Calculations on a near-interface H interstitial at coherently strained In₀.₅Ga₀.₅P on GaAs(001) (distance from interface 1 4.2 Å into GaAs, charge +1 structure bonded to 1 As + 1 Ga, charge -1 structure bonded to 1 Ga) with TASK (remark: one site in one model; a metastable level in HSE06; the same calculation in HSE06 missed its lab check) yield an E(+1/0) − EV, with EV of GaAs of 1.19 eV and an E(0/-1) − EV, with EV of GaAs of 0.37 eV.

With DFT-r2SCAN, we obtain for interstitial H near the interface of pseudomorphic Al0.25Ga0.75As on GaAs(001) (7.0 Å into the GaAs from interface 2, bonded to 1 As + 1 Ga at charge +1, bonded to 1 Ga at charge -1) (remark: one site in one model; a metastable level in HSE06; its depth differs with its charge; the same calculation in HSE06 missed its lab check) an E(0/-1) − EV, with EV of GaAs of 0.23 eV.

With DFT-HSE06, we obtain for As substituting for Ga near the interface of HfO₂ on GaAs(110) (7.1 Å into GaAs from interface 2, lower (110) face of GaAs against HfO₂, site bonded to 4 As) (remark: one site in one model; one charge is only metastable; this method missed its lab check) an E(0/-1) − EV, with EV of GaAs of 1.56 eV, a trap level (0/-1) below EC of GaAs of -0.31 eV, a (0/-1) charge transition level above the VBM of amorphous HfO₂ of 4.75 eV, a separation between the amorphous HfO₂ conduction-band edge and the 0/-1 trap level, EC − Et of 0.80 eV, an E(0/-2) − EV, with EV of GaAs of 1.45 eV and a trap level (0/-2) below EC of GaAs of -0.21 eV.

With TASK, we obtain for Ga on As's site near the interface of Al2O3 on As-terminated GaAs(001) (1.5 Å into the GaAs from interface 2, the lower As-terminated (001) face of GaAs against Al2O3, at a site bonded to 1 Al + 1 As + 2 Ga) (remark: one site in one model; includes a wider rearrangement of the stack; not converged with the cell's size; the same calculation in HSE06 missed its lab check) an E(+2/0) − EV, with EV of GaAs of 0.08 eV.